| Formula | Space group | Functional | Remark | Energy of mixing from Ga4Al2P3N3 and Ga4Al2Sb3N3 in the Pm structure [meV/atom] |
|---|---|---|---|---|
| Ga4Al2SbP2N3 | Pm | r2SCAN | doubtful: it includes the strain energy of another functional's geometry | 95.27 |